Calculated properties

Q: What does optB88-vdW//r2SCAN+rVV10 give for the reaction SiH3(NiPr2) → SiH2(NiPr2)* + H* (SiH3(NiPr2) = (diisopropylamino)silane) at a full inhibitor layer of butanethiol (bound by BuSH → C4H9S* + ½ H2; 6.1 per nm²), less one molecule per cell, on pristine W(110) (1.48 nm² of surface per supercell) (remark: not checked against measurements; the reference layer relaxed to a lower form; the top may be a constrained point on the way into the layer)?
A: The transition-state energy (relative to the separated reactants) is 0.43 eV.

Q: What does ωB97M-V//r2SCAN+rVV10 give for the reaction Mo(CO)6 → Mo(CO)5* + CO on OCH3-functionalized α-cristobalite SiO2(101) (4.9 groups nm⁻²) (1.63 nm² of surface per supercell) (remark: r2SCAN+rVV10 missed its lab check on barriers)?
A: The transition-state energy (relative to the separated reactants) is 0.72 eV.

Q: What does optB88-vdW//r2SCAN+rVV10 give for the reaction HfCl4 → HfCl3* + Cl* at a full inhibitor layer of dichlorodimethylsilane (bound by SiMe2Cl2 + H* → SiC2H6Cl* + HCl; 3.3 per nm²) on amorphous HfO2 with 6.7 OH/nm² (1.19 nm² of surface per supercell) (remark: not checked against measurements; an unconfirmed saddle; one patch of a glass that a learned potential made)?
A: The transition-state energy (relative to the separated reactants) is 1.36 eV, the activation barrier (from the adsorbed state) is 2.18 eV and the shift of the transition-state energy by the inhibitor (inhibited less uninhibited surface, each at its best site) is 3.36 eV.

Q: What does optB88-vdW//r2SCAN+rVV10 give for the reaction MoCl5 → MoCl4* + Cl* at a full inhibitor layer of (dimethylamino)dimethyl(3,3,3-trifluoropropyl)silane (bound by SiMe2(C2H4CF3)(NMe2) → SiC7H15NF3* + ½ H2; 2.0 per nm²) on pristine Mo(110) (1.54 nm² of surface per supercell) (remark: not checked against measurements; the top may be a constrained point on the way into the layer)?
A: The transition-state energy (relative to the separated reactants) is -0.98 eV.

Q: What does r2SCAN+rVV10 give for the reaction [C6H6N]* + Ru(EtCp)(dmpd) → dmpd* + [C6H6N]Ru(EtCp) (Ru(EtCp)(dmpd) = (2,4-dimethylpentadienyl)(ethylcyclopentadienyl)ruthenium) at a full inhibitor layer of aniline (bound by aniline → C6H6N* + ½ H2; 5.4 per nm²) on bare Cu(111) (1.48 nm² cell) (remark: not checked against measurements; a surface atom is drawn up, over an unknown barrier; from a constrained structure, not a true saddle)?
A: The transition-state energy (relative to the separated reactants) is 3.67 eV and the activation barrier (from the adsorbed state) is 4.19 eV.

Q: What does r2SCAN+rVV10 give for the reaction GeCl4 → GeCl3* + Cl* (with one of the surface's OH pulled off it and onto the Ge, so that the unit has no bond to the surface) on amorphous Al2O3 with 7.2 OH/nm² (1.11 nm² of surface per supercell) (remark: this method missed its lab check on barriers; a lower path may exist; one patch of a glass that a learned potential made; the saddle may be that of another motion; the slab has a lower form)?
A: The transition-state energy (relative to the separated reactants) is -0.07 eV.

Q: What does rev-vdW-DF2//r2SCAN+rVV10 give for the reaction HfCp(NMe2)3 → Hf(C5H5)(NMe2)2* + NMe2* (HfCp(NMe2)3 = (cyclopentadienyl)tris(dimethylamido)hafnium) at a full inhibitor layer of octylphosphonic acid (bound by OctPO3H2 → PC8H18O3* + ½ H2; 5.7 per nm²), less one molecule per cell, on pristine Ru(0001) (1.57 nm² of surface per supercell) (remark: not checked against measurements; a surface atom is drawn up, over an unknown barrier; from a constrained structure, not a true saddle; the reference layer relaxed to a lower form)?
A: The transition-state energy (relative to the separated reactants) is 7.55 eV, the activation barrier (from the adsorbed state) is 8.21 eV and the shift of the transition-state energy by the inhibitor (inhibited less uninhibited surface, each at its best site) is 9.32 eV.

Q: What does r2SCAN+rVV10 give for the reaction [C4H10O3Si]H* + RuO4 → [C4H10O3Si]ORuO2(OH)* at a full inhibitor layer of butyltrihydroxysilane (bound by Si(nBu)(OH)3 → SiC4H11O3* + ½ H2; 5.6 per nm²) on clean TiN (100) facet (1.78 nm² of surface per supercell) (remark: not checked against measurements)?
A: The transition-state energy (relative to the separated reactants) is 0.61 eV, the activation barrier (from the adsorbed state) is 1.24 eV and the reaction energy (from the separated reactants to the adsorbed products) is -1.60 eV.

Q: What does r2SCAN+rVV10 give for the reaction C4H7O* + H2 → butanal + H* at a full inhibitor layer of butanal (bound by butanal → C4H7O* + ½ H2; 5.4 per nm²) on bare Pt(111) (1.67 nm² cell) (remark: this method missed its lab check on layers' densities and losses; a barrierless path may exist; a higher saddle may lie on the way; an unconfirmed saddle)?
A: The transition-state energy (relative to the separated reactants) is 0.44 eV.

Q: What does rev-vdW-DF2//r2SCAN+rVV10 give for the reaction O-H* + Ru(EtCp)2 → O-Ru(EtCp)* + EtCpH (Ru(EtCp)2 = bis(ethylcyclopentadienyl)ruthenium) at a full inhibitor layer of aniline (bound by aniline + OH* → C6H6N* + H2O; 3.3 per nm²), less one molecule per cell, on hydroxylated hexagonal La2O3(0001), with 10.0 OH per nm² (1.20 nm² cell) (remark: not checked against measurements; the slab has a lower form; the surface has many forms, and lower ones may exist)?
A: The transition-state energy (relative to the separated reactants) is 1.96 eV, the activation barrier (from the adsorbed state) is 2.76 eV and the shift of the transition-state energy by the inhibitor (inhibited less uninhibited surface, each at its best site) is 0.51 eV.

Task: estimate the optB88-vdW//r2SCAN+rVV10 result for the reaction [C7H5O2]* + Hf(NMe2)4 → NMe2* + [C7H5O2]Hf(NMe2)3 (Hf(NMe2)4 = tetrakis(dimethylamido)hafnium) at a full inhibitor layer of benzoic acid (bound by PhCOOH + NH2* → C7H5O2* + NH3; 4.3 per nm²) on a-Si3N4 with 4.3 NH2/nm² and 4.3 NH/nm² (1.16 nm² of surface per supercell) (remark: not checked against measurements; from a constrained structure, not a true saddle; its edge-sharing tetrahedra may be unusually reactive; one patch of a glass that a learned potential made; the slab has a lower form).
Answer: transition-state energy (relative to the separated reactants) 9.01 eV and activation barrier (from the adsorbed state) 10.01 eV

Q: What does optB88-vdW//r2SCAN+rVV10 give for the reaction Ru(EtCp)2 → Ru(EtCp)* + EtCp* (Ru(EtCp)2 = bis(ethylcyclopentadienyl)ruthenium) on pristine Rh(111) (0.99 nm² of surface per supercell) (remark: r2SCAN+rVV10 missed its lab check on barriers; a higher saddle may lie on the way; crowded by its periodic images; its electronic state is in doubt; r2SCAN+rVV10's magnetism here may be an artefact)?
A: The transition-state energy (relative to the separated reactants) is -2.14 eV.